{"formula": "pristine Mo(110) after an uptake of 1.2 Br atoms nm⁻²", "case": "recoil ejection of MoBr from the surface, kick along the outward normal to the group MoBr as a whole with ligands that it shared with its neighbours, which has 10 Mo-Mo and 2 Br-Mo bonds to the surface and whose Mo lies 2.09 Å below the highest atom, 0.84 nm² cell at 0 K", "xc": "r2SCAN", "mean length of its Mo-Mo bonds to the surface (before the kick) [Å]": 2.88, "mean length of its Br-Mo bonds to the surface (before the kick) [Å]": 2.72, "Mo-Br bond length within the group (before the kick) [Å]": 2.66, "total Bader charge of the group (before the kick) [e]": -0.43, "Bader charge of the kicked Mo (before the kick) [e]": 0.10, "mean Bader charge of the Mo bonded to it (before the kick) [e]": 0.02}